cubic Zn4P6N12S in I-43m, Nd atom occupying a Zn lattice site (NdZn) by r2SCAN with HSE06 band edges (remark: 4f levels left out) → (+/0) defect level above the top of the valence band 4.63 eV, (+/0) defect level below the bottom of the conduction band 1.20 eV, (0/−) defect level above the top of the valence band 5.12 eV, (0/−) defect level below the bottom of the conduction band 0.71 eV, (−/2−) defect level above the top of the valence band 5.38 eV, (−/2−) defect level below the bottom of the conduction band 0.45 eV
orthorhombic ZnSnP14 in Pnma, Se atom occupying a P lattice site (SeP), site 8d at 0.14 0.05 0.12 by HSE06 (remark: further charges may be stable) → (+/−) defect level above the top of the valence band 1.44 eV, (+/−) defect level below the bottom of the conduction band 0.45 eV
tetragonal ZnBeSi2N4 in I-4, Pm atom occupying a Zn lattice site (PmZn) by HSE06 (remark: further charges may be stable; 4f levels left out) → (+/0) defect level above the top of the valence band 4.71 eV, (+/0) defect level below the bottom of the conduction band 0.07 eV
CaAl2O4 in P21/m, N on O's site, site 2e at 0.14 0.25 0.07 by HSE06 (remark: further charges may be stable) → (3+/+) defect level above the top of the valence band 0.69 eV, (3+/+) defect level below the bottom of the conduction band 6.19 eV, (+/0) defect level above the top of the valence band 0.84 eV, (+/0) defect level below the bottom of the conduction band 6.04 eV, (0/−) defect level above the top of the valence band 2.25 eV, (0/−) defect level below the bottom of the conduction band 4.63 eV
hexagonal Mg3BN3 in P6_3/mmc, C atom occupying a N lattice site (CN), site 4e at 0 0 0.08 by r2SCAN with HSE06 band edges (remark: further charges may be stable) → (0/−) defect level above the top of the valence band 0.89 eV, (0/−) defect level below the bottom of the conduction band 1.65 eV
tetragonal ordered Hf0.5Ti0.5O2 in I4_1/a, O vacancy defect (VO) by HSE06 (remark: further charges may be stable) → (2+/+) defect level above the top of the valence band 3.49 eV, (2+/+) defect level below the bottom of the conduction band 1.48 eV, (+/0) defect level above the top of the valence band 4.08 eV, (+/0) defect level below the bottom of the conduction band 0.88 eV
hexagonal GaN, S–N defect pair (S_{N}–N_{i}) by HSE06 (remark: the host may rearrange around S_N–N_i(+2)) → (2+/+) defect level above the top of the valence band 0.66 eV, (2+/+) defect level below the bottom of the conduction band 2.54 eV
monoclinic ZrS3 in P2_1/m, As atom occupying a S lattice site (AsS), site 2e at 0.03 0.25 0.83 by DD-RSH-CAM → (0/−) defect level above the top of the valence band 1.48 eV, (0/−) defect level below the bottom of the conduction band 0.76 eV
monoclinic RhAs2 in P2_1/c, Sn atom occupying an As lattice site (SnAs), site 4e at 0.34 0.63 0.13 by DD-RSH-CAM → (0/−) defect level above the top of the valence band 0.00 eV, (0/−) defect level below the bottom of the conduction band 0.50 eV
4H-SiC in P63mc, As on Si's site next to As on Si's site by HSE06 (remark: a level of As_Si–As_Si(0) may be missing) → (2+/0) defect level above the top of the valence band 3.00 eV, (2+/0) defect level below the bottom of the conduction band 0.14 eV
tetragonal MgAl2SiN4 in I-42m, Si vacancy defect (VSi) by HSE06 (remark: further charges may be stable) → (4+/3+) defect level above the top of the valence band 0.36 eV, (4+/3+) defect level below the bottom of the conduction band 4.13 eV, (3+/2+) defect level above the top of the valence band 1.05 eV, (3+/2+) defect level below the bottom of the conduction band 3.43 eV, (2+/+) defect level above the top of the valence band 1.96 eV, (2+/+) defect level below the bottom of the conduction band 2.52 eV
CaAg2O4 in I41/a, interstitial Ca by HSE06 (remark: further charges may be stable) → (2+/+) defect level above the top of the valence band 1.22 eV, (2+/+) defect level below the bottom of the conduction band 1.26 eV, (+/0) defect level above the top of the valence band 1.67 eV, (+/0) defect level below the bottom of the conduction band 0.81 eV
hexagonal PrErH2Cl4 in P-6m2, Er vacancy defect (VEr) by HSE06 (remark: further charges may be stable; 4f levels left out) → (+/−) defect level above the top of the valence band 2.43 eV, (+/−) defect level below the bottom of the conduction band 2.57 eV
orthorhombic Si2N2O in Cmc2_1, N vacancy defect (VN) by r²SCAN (remark: v_N(+3) can rearrange into a lower defect; v_N can rearrange into a lower defect) → (3+/+) defect level above the top of the valence band -0.35 eV
tetragonal BaZnAsF in P4/nmm, Zn vacancy defect (VZn) by r2SCAN with HSE06 band edges → (0/−) defect level above the top of the valence band 0.07 eV, (0/−) defect level below the bottom of the conduction band 0.94 eV, (−/2−) defect level above the top of the valence band 0.15 eV, (−/2−) defect level below the bottom of the conduction band 0.86 eV
monoclinic Sb2(SO4)3 in P2_1/c, C atom occupying an O lattice site (CO), site 4e at 0.16 0.56 0.4 by r2SCAN with HSE06 band edges (remark: further charges may be stable) → (2+/0) defect level above the top of the valence band 2.52 eV, (2+/0) defect level below the bottom of the conduction band 3.06 eV, (0/2−) defect level above the top of the valence band 2.92 eV, (0/2−) defect level below the bottom of the conduction band 2.66 eV
cubic UO3 in Pm-3m, native U interstitial (U_{i}) by r2SCAN with HSE06 band edges (remark: further charges may be stable; The perfect crystal gains by a distortion that a defect or a carrier set off in another calculation, so it is probably unstable at 0 K, and these numbers are for the undistorted form) → (6+/5+) defect level above the top of the valence band 1.55 eV, (6+/5+) defect level below the bottom of the conduction band 1.69 eV, (5+/3+) defect level above the top of the valence band 1.86 eV, (5+/3+) defect level below the bottom of the conduction band 1.38 eV
monoclinic InGaZnO4 in P2/m, N–vacancy defect pair (NO–VIn), an ordered alloy by PBE0 → (+/0) defect level above the top of the valence band 2.69 eV, (0/3−) defect level above the top of the valence band 2.91 eV
Cs2TeI6 in Fm-3m, I vacancy by HSE06 → (+/0) defect level above the top of the valence band 0.96 eV, (+/0) defect level below the bottom of the conduction band 0.81 eV, (0/−) defect level above the top of the valence band 1.54 eV, (0/−) defect level below the bottom of the conduction band 0.23 eV
cubic ordered Mg0.25Cd0.75S in P-43m, Cd antisite on the S site (CdS) by DD-RSH-CAM → (2+/+) defect level above the top of the valence band 2.51 eV, (2+/+) defect level below the bottom of the conduction band 0.87 eV, (+/0) defect level above the top of the valence band 2.60 eV, (+/0) defect level below the bottom of the conduction band 0.79 eV
Sr6CaZr(BO3)6 in R-3, Al on Zr's site by HSE06 (remark: further charges may be stable) → (0/−) defect level above the top of the valence band 0.77 eV, (0/−) defect level below the bottom of the conduction band 5.32 eV
hexagonal Bi3(TeO6)(BO3) in P6_3, Pb atom occupying a Bi lattice site (PbBi) by DD-RSH-CAM → (+/−) defect level above the top of the valence band 1.63 eV, (+/−) defect level below the bottom of the conduction band 3.21 eV
defect chalcopyrite ZnAl2Te4, Te vacancy defect (VTe) by DD-RSH-CAM → (2+/0) defect level above the top of the valence band 0.78 eV, (2+/0) defect level below the bottom of the conduction band 1.92 eV, (0/2−) defect level above the top of the valence band 1.89 eV, (0/2−) defect level below the bottom of the conduction band 0.81 eV
Al2Se3 in Cc, Se on Al's site, site 4a at 0.03 0.25 0.5 by DD-RSH-CAM → (3+/+) defect level above the top of the valence band 0.64 eV, (3+/+) defect level below the bottom of the conduction band 2.83 eV, (+/0) defect level above the top of the valence band 0.78 eV, (+/0) defect level below the bottom of the conduction band 2.69 eV, (0/−) defect level above the top of the valence band 1.02 eV, (0/−) defect level below the bottom of the conduction band 2.44 eV